When the recoil ejection of AlF from the surface of fluorinated α-Al2O3(0001), with 15.3 bridging F per nm², then modified (O replaced by 2 F: 2.2 per nm²) (single-trajectory MD, 13.36 eV recoil of the whole AlF group along the outward surface normal, 4 Al-F bonds to the surface, Al 1.34 Å below the highest atom, 1.37 nm² cell, 0 K, departing fragment including ligands taken along by the kicked atoms and excluding any that broke off) is calculated with r2SCAN molecular dynamics, the maximum force holding the departing fragment back is 5.56 eV/Å and the vertical rise of the escaping fragment at the force maximum is 1.11 Å. When the gas-phase dissociative electron attachment e⁻ + Co(EtCp)(OH) → Co(EtCp) + OH⁻ is calculated with PBE0-D3(BJ)//ωB97X-D3(BJ) (remark: not checked against measurements), the thermodynamic threshold energy at 0 K is 2.63 eV.